DFT results

Compound; Space group; Case; Functional; Remark; Result
ScZn2Ga2; I4/mmm; (100) surface, 5.9 Å film; DFT-HSE06; -; calculated band gap 0.00 eV
LaY3Ag2 intermetallic; P4/mmm; -; MACE-MPA-0 (machine-learned potential); -; formation energy per atom -0.21 eV/atom
Mo2STe3; P-6m2; Fe atom occupying a Mo lattice site (site 1 of 3), 1 out of 12; DFT-r2SCAN; doubtful: the moment doesn't fit the electron count, so bands are partly filled on this k-mesh; "M_tot per cell 2.132 Bohr magnetons; largest single-site spin moment (m_max) 3.593 Bohr magnetons"
Ag5Al7; P2/m; -; DFT-r2SCAN; -; electronic density of states near the Fermi level (within about 0.4 eV) 0.325 states/eV per atom
TaW5Mo2 intermetallic; Pbam; neutral Ta vacancy, 32-site supercell; DFT-PBEsol; -; electronic density of states near the Fermi level (within about 0.4 eV) 0.578 states/eV per atom
calcium chromium nitride Ca3CrN3; Cmcm; neutral Cr vacancy, 28-site supercell; TASK; -; "electronic density of states near the Fermi level (within about 0.4 eV) 0.136 states/eV per atom; M_tot per cell 0.000 Bohr magnetons; largest single-site spin moment (m_max) 0.004 Bohr magnetons"
lanthanum nickel germanide LaNiGe3; I4mm; Sb atom occupying a Ge lattice site (5-fold site), 1 out of 15; DFT (LDA); doubtful: it includes the strain energy of another functional's geometry; ΔE_sub 0.66 eV
Mn2Au10AlIn intermetallic; I4/mmm; -; PBEsol+DMFT; -; "largest long-lived d-shell local moment in the paramagnetic state 3.856 Bohr magnetons; maximum short-time (τ = 0) d-shell moment 3.929 Bohr magnetons"
Na6OTe2 (10-10); P-3m1; 17.6 Å slab; MS0; -; valence band maximum below the vacuum level 4.62 eV
yttrium cobalt silicide Y5Co2Si; Fmmm; -; HISS; -; electronic density of states near the Fermi level (within about 0.4 eV) 0.560 states/eV per atom
orthorhombic lanthanum indate; -; Lu atom occupying a La lattice site, 1 out of 8; r²SCAN+rVV10; -; ΔE_sub 0.34 eV
barium gold aluminum germanide BaAuAl2Ge; I4mm; As atom occupying a Ge lattice site, 1 out of 5; PET-OMat-S (machine-learned potential); -; ΔE_sub -0.34 eV